Computed values

Task: estimate the r2SCAN result for Ge migration by the interstitial mechanism in ZrSi2 (Cmcm) (axes c < a < b).
Answer: Bader charge of Ge (in the lowest state) -0.63 e, magnetic moment of Ge (in the lowest state) 0 μB, relaxation volume (in the lowest state) 17.6 Å³, shortest Ge-Si distance (in the lowest state) 2.51 Å and shortest Ge-Zr distance (in the lowest state) 2.81 Å